DFT results

TiN (space group Fm-3m), free-standing 0.42 nm thick (100) film, 2 atomic layers by RPBE on rescaled r²SCAN geometries => N(EF) 0.617 states/(eV atom)
NiAl (space group Pm-3m), free-standing 1.82 nm thick (110) film, 9 atomic layers, with 8.6 N atoms/nm² adsorbed in an ordered layer on the top face by r²SCAN (remark: the adsorbed layer is unstable against desorbing as molecules) => DOS(EF) normalised by the number of atoms in the conductor 0.401 states/(eV atom)
niobium silicide (NbSi₂) (space group P6₂22), freestanding [101̄0]-oriented nanowire, 0.45 nm in diameter,, 9-atom Nb₃Si₆ repeat unit by PBEsol on rescaled r²SCAN geometries (remark: partly reconstructed from the ideal cut) => N(EF) 0.480 states/(eV atom)
molybdenum phosphide (MoP) (space group P6̄m2), freestanding [21̄1̄0]-oriented nanowire, 1.58 nm in diameter,, 44-atom Mo₂₂P₂₂ repeat unit by PBEsol on rescaled r²SCAN geometries (remark: functionals differ widely on its moments) => N(EF) 0.619 states/(eV atom)
Ir (space group Fm3̄m), isolated 0.68 nm thick (110) slab, thickness: 5 atomic layers, adsorbate: Cl (ordered, top side only), coverage: 9.5 atoms/nm² by PBEsol on rescaled r²SCAN geometries (remark: functionals differ widely on its moments) => DOS(EF) normalised by the number of atoms in the conductor 1.54 states/(eV atom)
VSi2 (space group P6222), free-standing 0.42 nm thick (0001) film, 2 atomic layers by RPBE on rescaled r²SCAN geometries => N(EF) 0.275 states/(eV atom)
Cu (space group Fm3̄m), isolated 1.79 nm thick (100) slab, 10 monolayers by RPBE on rescaled r²SCAN geometries => N(EF) 0.316 states/(eV atom)
Mo (space group Im3̄m), isolated 0.67 nm thick (110) slab, 3 monolayers by PBEsol + non-self-consistent spin-orbit coupling on rescaled r²SCAN geometries => N(EF) 0.908 states/(eV atom)
tungsten silicide (WSi₂) (space group I4/mmm), randomly distributed H interstitials, concentration of 3.2 per 100 host sites by r²SCAN on PBEsol geometries => N(EF) 0.12 states/(eV atom)
CuAl2 (space group I4/mcm), free-standing 0.96 nm diameter [001] nanowire, 24 atoms per repeat, as Al16Cu8 by RPBE on rescaled r²SCAN geometries (remark: partly reconstructed from the ideal cut) => N(EF) 0.357 states/(eV atom)
nickel silicide (NiSi₂) (space group Fm3̄m), freestanding [100]-oriented nanowire, 0.86 nm in diameter,, 24-atom Ni₈Si₁₆ repeat unit by RPBE on rescaled r²SCAN geometries (remark: run without spin, though it may be magnetic) => N(EF) 0.594 states/(eV atom)
Ru (space group P6₃/mmc), isolated 1.49 nm thick (0001) slab, 7 monolayers by PBEsol on rescaled r²SCAN geometries => N(EF) 1.05 states/(eV atom)
calcium silicide (CaSi) (space group Cmcm), Ca lattice sites left vacant at random, 12% of Ca sites, equivalent to 6.2 per 100 total lattice sites by GGA-PBEsol => N(EF) 0.32 states/(eV atom)
nickel silicide (NiSi) (space group Pnma), isolated 0.77 nm thick (100) slab, 12 atomic layers, Si termination top and bottom, bulk-truncated d12(Si–Ni) = 0.87 Å, ordered H adatoms (5.4 nm⁻²) on the top face only by r²SCAN => DOS(EF) normalised by the number of atoms in the conductor 0.691 states/(eV atom)
titanium silicide (TiSi₂) (space group Cmcm), Ti lattice sites left vacant at random, 9% of Ti sites, equivalent to 3.0 per 100 total lattice sites by GGA-PBEsol => N(EF) 0.27 states/(eV atom)
platinum silicide (PtSi) (space group Pnma), isolated 1.12 nm thick (100) slab, atomic layers: 16, termination: Si on Pt (both surfaces), as-cut outer layer spacing: 0.96 Å by PBEsol on rescaled r²SCAN geometries => N(EF) 0.200 states/(eV atom)
intermetallic IrAl (space group Pm3̄m), freestanding [100]-oriented nanowire, 1.17 nm in diameter,, 24-atom Al₁₂Ir₁₂ repeat unit by PBEsol on rescaled r²SCAN geometries => N(EF) 0.343 states/(eV atom)
intermetallic Al₃Sc (space group Pm3̄m), freestanding [111]-oriented nanowire, 0.93 nm in diameter,, 28-atom Al₂₁Sc₇ repeat unit by r²SCAN (remark: magnetic here, unlike the bulk, perhaps spuriously; another spin state competes) => N(EF) 0.459 states/(eV atom)
molybdenum silicide (MoSi₂) (space group I4/mmm), freestanding [100]-oriented nanowire, 1.06 nm in diameter,, 21-atom Mo₇Si₁₄ repeat unit by PBEsol + non-self-consistent spin-orbit coupling on rescaled r²SCAN geometries (remark: functionals differ widely on its moments; its moments gain little, and may vanish with more k-points) => N(EF) 0.484 states/(eV atom)
rhodium silicide (RhSi) (space group P2₁3), freestanding [100]-oriented nanowire, 1.06 nm in diameter,, 32-atom Rh₁₆Si₁₆ repeat unit by RPBE on rescaled r²SCAN geometries => N(EF) 0.330 states/(eV atom)
intermetallic RhAl (space group Pm3̄m), isolated 4 nm thick (110) slab, 19 monolayers by r²SCAN => N(EF) 0.236 states/(eV atom)
intermetallic PtAl (space group P2₁3), isolated 0.73 nm thick (100) slab, 6 atomic layers, both surfaces Al/Pt-terminated and cleaved 0.92 Å above the next Al/Pt layer by RPBE on rescaled r²SCAN geometries => N(EF) 0.366 states/(eV atom)
intermetallic Al₅W (space group P6₃22), W lattice sites left vacant at random, 38% of W sites, equivalent to 6.2 per 100 total lattice sites by r²SCAN on PBEsol geometries => N(EF) 0.33 states/(eV atom)
ZrN (space group Fm-3m), randomly placed Al atoms on Zr sites, 12.0 per 100 lattice sites, or 24% of the Zr sites by LDA on PBEsol geometries => N(EF) 0.25 states/(eV atom)